Calculations on CsVBr6 [F-43m] with HSE06 hybrid DFT yield an onset of strong absorption (10 per μm) of 1.912 eV, a refractive index at 193 nm of 0.575 and an extinction coefficient at 193 nm of 0.797. Calculations on FrK2AgAu2Sb2 [C2/m] with PET-MAD-S 1.6+D3(BJ) (machine-learned potential) yield a volume of 32.1 Å³/atom. Calculations on HfNb2In [P4/mmm] with SCAN (remark: doubtful) yield a mean Fermi velocity of 2.719 10⁵ m/s. With rVV10, we obtain for C22I14 [C2/m] a computed band gap of 0.57 eV. Calculations on PtAg3 [Pm-3m] (at 8 GPa) with DFT (PBEsol) (remark: doubtful: the k-mesh, or the interpolation on it, may be too coarse) yield a density of states within about 0.2 eV of the Fermi level of 0.304 states/eV per atom and a mean Fermi velocity of 8.049 10⁵ m/s. With r2SCAN meta-GGA, we obtain for TaRh [Pmma] a volume of 15.6 Å³/atom. With r2SCAN meta-GGA, we obtain for NpSi3 [P4/mmm] (+1.6% biaxial strain in the (001) plane) a density of states within about 0.4 eV of the Fermi level of 0.672 states/eV per atom, a largest spin moment on one atom of 2.993 μB, an energy relative to the unstrained cell of 5.854 meV/atom and a mean in-plane stress, positive in tension of 3.607 GPa. Calculations on FeCo2Rh [C2/m] with DFT (PBEsol) yield a density of states within about 0.2 eV of the Fermi level of 1.255 states/eV per atom, a mean Fermi velocity of 2.627 10⁵ m/s, a spin polarisation near the Fermi level of -25.84 %, a largest spin moment on one atom of 2.561 μB and an energy relative to the I-4m2 structure of 9.78 meV/atom. With DFT (PBEsol), we obtain for Mg2HgCdSe4 [P3m1] a formation energy of -0.79 eV/atom. With HISS, we obtain for MgCo2AsP [Fmm2] (Fmm2 order) a net magnetic moment of 0.53 μB/atom. With HSE06+D3, we obtain for C23H25NO4 [P-1] (at 1 GPa) a lattice constant a of 9.248 Å, a lattice constant b of 10.06 Å, a lattice constant c of 10.84 Å, a density of 1.371 g/cm³, a mean distance to the nearest neighbour of 1.145 Å and a shortest distance from N to its first shell of neighbours of 1.026 Å. Calculations on Mg2PbCl6 [P-31m] (+3% biaxial strain in the (0001) plane, other dimensions held) with TM yield an energy relative to the unstrained cell of 12.41 meV/atom and a mean in-plane stress, positive in tension of 2.644 GPa. With WC, we obtain for CaAg6Ge2 [P4/mmm] a volume of 18.9 Å³/atom. Calculations on Sr3Ga3Ge2NbO14 [P321] with r2SCAN meta-GGA yield a volume of 13.6 Å³/atom. Calculations on V4CuNi3 [Fmm2] (+1.5% biaxial strain in the (001) plane, other dimensions held) with r2SCAN meta-GGA yield a density of states within about 0.2 eV of the Fermi level of 1.145 states/eV per atom, an energy relative to the unstrained cell of 7.642 meV/atom and a mean in-plane stress, positive in tension of 6.822 GPa. With SOGGA, we obtain for Ga5N2PSb2 [R3m] a density of states within about 0.2 eV of the Fermi level of 0.162 states/eV per atom.